Calculated properties

Q: What does r2SCAN+rVV10 give for C17H13N (C2/c)?
A: The conduction-band density-of-states effective mass is 2.9 m_e, the electron effective density of states (Nc) at 300 K is 1.2e+20 per cm³, the energy separation between the two lowest conduction bands is 0.04 eV, the valence-band hole effective mass is 24 m_e, the hole DOS effective mass is 19 m_e and the 300 K effective density of valence-band states N_V is 2.1e+21 per cm³.

Q: What does r2SCAN meta-GGA give for CaScS2F (P4/nmm)?
A: The conduction-band density-of-states effective mass is 0.98 m_e, the electron effective density of states (Nc) at 300 K is 2.4e+19 per cm³, the energy separation between the two lowest conduction bands is 0.52 eV, the valence-band hole effective mass is 1.4 m_e, the hole DOS effective mass is 9.3 m_e and the 300 K effective density of valence-band states N_V is 7.2e+20 per cm³.

Task: estimate the r2SCAN+U result for rubidium silver iron fluoride (RbAg2FeF8) (P-1).
Answer: conduction-band density-of-states effective mass 7.0 m_e, electron effective density of states (Nc) at 300 K 4.6e+20 per cm³, separation between the lowest conduction band and the next one of the same spin 0.14 eV, valence-band hole effective mass 3.6 m_e, hole DOS effective mass 5.5 m_e and 300 K effective density of valence-band states N_V 3.3e+20 per cm³

Q: What does r2SCAN+rVV10 give for C9H13NO3 (P-1)?
A: The conduction-band density-of-states effective mass is 5.6 m_e, the electron effective density of states (Nc) at 300 K is 3.3e+20 per cm³, the energy separation between the two lowest conduction bands is 0.28 eV, the valence-band hole effective mass is 4.3 m_e, the hole DOS effective mass is 4.0 m_e and the 300 K effective density of valence-band states N_V is 2e+20 per cm³.

Task: estimate the r2SCAN+U result for MnNbF6 (P-1).
Answer: conduction-band density-of-states effective mass 23 m_e, electron effective density of states (Nc) at 300 K 2.8e+21 per cm³, separation between the lowest conduction band and the next one of the same spin 0.01 eV, valence-band hole effective mass 26 m_e, hole DOS effective mass 14 m_e and 300 K effective density of valence-band states N_V 1.3e+21 per cm³

Q: What does r2SCAN+rVV10 give for zirconium ruthenium iodide (ZrRuI6) (P31m)?
A: The conduction-band density-of-states effective mass is 3.2 m_e, the electron effective density of states (Nc) at 300 K is 1.4e+20 per cm³, the energy separation between the two lowest conduction bands is 0.08 eV, the valence-band hole effective mass is 8.2 m_e, the hole DOS effective mass is 18 m_e and the 300 K effective density of valence-band states N_V is 2e+21 per cm³.

Q: What does r2SCAN+rVV10 give for Ba2CaAl2P4 (C2/m)?
A: The conduction-band density-of-states effective mass is 0.48 m_e, the electron effective density of states (Nc) at 300 K is 8.4e+18 per cm³, the energy separation between the two lowest conduction bands is 1.13 eV, the valence-band hole effective mass is 0.84 m_e, the hole DOS effective mass is 1.6 m_e and the 300 K effective density of valence-band states N_V is 5.3e+19 per cm³.

Task: estimate the r2SCAN meta-GGA result for BaSrH2Cl2 (P4mm).
Answer: conduction-band density-of-states effective mass 0.58 m_e, electron effective density of states (Nc) at 300 K 1.1e+19 per cm³, energy separation between the two lowest conduction bands 0.95 eV, valence-band hole effective mass 5.6 m_e, hole DOS effective mass 8.8 m_e and 300 K effective density of valence-band states N_V 6.6e+20 per cm³

Q: What does r2SCAN+rVV10 give for KTlCdBr6 (P312)?
A: The conduction-band density-of-states effective mass is 0.64 m_e, the electron effective density of states (Nc) at 300 K is 1.3e+19 per cm³, the energy separation between the two lowest conduction bands is 2.35 eV, the valence-band hole effective mass is 4.2 m_e, the hole DOS effective mass is 13 m_e and the 300 K effective density of valence-band states N_V is 1.2e+21 per cm³.

Q: What does r2SCAN meta-GGA give for sodium uranium vanadium oxide (NaUVO6) (P21/c)?
A: The conduction-band density-of-states effective mass is 8.9 m_e, the electron effective density of states (Nc) at 300 K is 6.7e+20 per cm³, the energy separation between the two lowest conduction bands is 0.00 eV, the valence-band hole effective mass is 3.3 m_e, the hole DOS effective mass is 3.1 m_e and the 300 K effective density of valence-band states N_V is 1.4e+20 per cm³.

Q: What does r2SCAN+rVV10 give for AsS2 (P-1)?
A: The conduction-band density-of-states effective mass is 1.5 m_e, the electron effective density of states (Nc) at 300 K is 4.8e+19 per cm³, the energy separation between the two lowest conduction bands is 0.23 eV, the valence-band hole effective mass is 0.73 m_e, the hole DOS effective mass is 2.5 m_e and the 300 K effective density of valence-band states N_V is 9.7e+19 per cm³.

Q: What does r2SCAN+rVV10 give for BaIn2Se2S2 (Cccm)?
A: The conduction-band density-of-states effective mass is 0.30 m_e, the electron effective density of states (Nc) at 300 K is 4.2e+18 per cm³, the energy separation between the two lowest conduction bands is 0.68 eV, the valence-band hole effective mass is 0.97 m_e, the hole DOS effective mass is 1.6 m_e and the 300 K effective density of valence-band states N_V is 4.9e+19 per cm³.